First-principles data

Crystal; System; Method; Remark; Ir 4f7/2 core-level binding energy relative to E_F (calibrated against one experimental peak) [eV]; Ir 4f7/2 chemical shift referenced to the substrate's own Ir 4f7/2 line [eV]
Ir(111)-(2×2) with 0.25 ML of O in fcc sites; "surface Ir atom (bonded to 9 Ir, and to F of the adsorbate; 1.3 Å below the adsorbate-free surface's top heavy atom) beside intact adsorbed SiMe3F, coverage = 0.98/nm2"; RPBE ΔSCF on r2SCAN+rVV10 geometries; its lab check passed, but had no case like this; 60.26; -0.54